compound & symmetry & theory & cell volume per atom [A^3/atom] \\
\hline
Ti2TaMoC3 & P-1 & PBEsol & 12 \\
MgRuIn & #38 & PBEsol & 17 \\